Calculated properties

Q: What does r²SCAN give for Ga-substituted SiGe (F-43m, Ge-site dopant fraction 6.25%, dopant concentration 1.5×10²¹ cm⁻³) (ordered alloy supercell, periodic charge-neutral doping, pristine r2SCAN lattice constants, SOC not included) (remark: not checked against measurements)?
A: The hole–dopant coupling strength (RMS matrix element × cell volume, Δk = 0.80 Å⁻¹, 0.36 eV from the VBM) is 81 eV Å³.

Q: What does HSE06 on r2SCAN geometries give for GaN (P63mc) with Be on 2.08% of the Ga sites (9.2×10²⁰ cm⁻³) (periodic array of neutral dopants, at the undoped r2SCAN lattice, no spin-orbit coupling) (remark: not checked against measurements)?
A: The hole–dopant coupling strength (RMS matrix element × cell volume, Δk = 0.61 Å⁻¹, 0.17 eV from the VBM) is 30 eV Å³.